CsPdO₆I (P312, no. 149) by HISS → calculated widest gap in the density of states around E_F 4.091 eV, calculated energy gap between occupied and unoccupied states 4.091 eV
Pb₄SnSSe₄ (R3m, no. 160), (11-20) face, 8.5 Å thick by DFT-r2SCAN → surface formation energy 0.25 J/m^2
Zr₃Ti₃Au₂ (Pmm2, no. 25), neutral titanium-on-zirconium antisite (TiZr) (site 1 of 2), 32-site supercell by vdW-DF3-opt2 → DOS within ~0.4 eV of E_F 1.149 states/eV per atom
Fr₂WOCl₅ (I4mm, no. 107), (100) face, 7.1 Å thick by DFT-r2SCAN → average nearest-neighbour interatomic distance 2.490 Å, geometric slab thickness excluding atomic radii 6.723 Å, min. internuclear distance 1.704 Å
VSnS₄ (P2₁/c, no. 14), neutral sulfur-on-vanadium antisite (S_{V}), 24-site supercell by PBEsol+DMFT → maximum dynamically screened moment of a d shell in the paramagnetic state 1.331 μB, maximum instantaneous local moment of a d shell 2.134 μB
Sc₆Zn₅Sn (Cmmm, no. 65), (010) face, 7.1 Å thick by DFT (LDA) → electron work function 3.95 eV
ε-FeSi (P2₁3, no. 198), rhodium at the iron position (RhFe), 1 out of 32 by DFT-r2SCAN → total spin moment m_s of the cell 33.03 μB, maximum site-projected spin moment 1.812 μB
FeSn2 (I4/mcm), Nb substituting for Fe, 12.5% Nb by DFT-r2SCAN (remark: not the ground state) → a-axis length 6.688 Å, lattice parameter c 5.324 Å, mean dopant-site bond length (CN = 10) 2.868 Å, volumetric strain based on volume per atom 2.701 %